Computed values

Within GAM, Mn2ZrWO8 in Cmmm (remark: not the ground state) is found to have a largest spin moment on one atom of 3.836 μB.